First-principles data

When the tin vacancy ($\mathrm{V_{Sn}}$) in rutile SnO$_{2}$ (charge -1, spin 1/2, about C1 symmetry, nucleus: Sn with 6 O at 2.01 to 2.39 Å, 2.39 Å from the atom with the most spin) is calculated with HSE06 hybrid DFT (remark: the state is in doubt; the isotropic part lacks core polarization), the tin-119 hyperfine tensor eigenvalue with the smallest absolute value is 110 MHz, the intermediate-magnitude principal component of the tin-119 hyperfine interaction is 113 MHz and the principal ¹¹⁹Sn hyperfine coupling constant of largest magnitude is 115 MHz.